Simulation summary

bare bixbyite In2O3(111), ligand transfer O* + SiF4 → O-SiF3* + F*, which hands F to a top In atom (originally bonded to 5 O), 1.78 nm² cell by r²SCAN+rVV10 (remark: the saddle covers only a later part of the step) => Bader charge of the reacting In at the TS 1.98 e, Bader charge of the reacting O at the TS -1.52 e, Bader charge of the reacting Si at the TS 3.37 e, Bader charge of the reacting F at the TS -0.79 e
OH-functionalized amorphous InGaZnO4 (6.9 groups/nm²), reaction O-InEt2* + H2O → O-InEt(OH)* + C2H6 (co-reactant's ligand exchange; following O-H* + InEt3 → O-InEt2* + C2H6; the grafted In is bonded to two O of the surface), A_cell = 1.16 nm² by r²SCAN+rVV10 (remark: one patch of a glass that a learned potential made; other bonds change too; charges from the smooth valence density) => q_Bader(reacting In) at the TS 1.51 e, q_Bader(reacting C) at the TS -0.37 e, q_Bader(reacting O) at the TS -1.27 e, q_Bader(reacting H) at the TS 0.42 e